1. low-temperature Ni3Sn2(0 0 1) slab, 12.3 Å film: PW91 N(E) within ~0.2 eV of EF 0.676 states/eV per atom
2. TiTaGeSi3(1 0 0) slab (C2), 4.3 Å film: GGA-PBE work function 4.33 eV